First-principles data

r2SCAN predicts that LaScSi (I4/mmm) has a bulk modulus B_0 of 65 GPa.